Calculated properties

At the r²SCAN+U+rVV10 level, monoclinic NbMnCl6 [C2/c, No. 15] shows an in-plane hole mass of 11 m0, a m*_DOS,h of 6.3 m0, a VB effective density of states at 300 K of 4e+20 cm⁻³, a VB1–VB2 splitting in the spin channel of the VBM of 0.00 eV and an energy offset to the valence-band maximum of the other spin channel of 1.32 eV.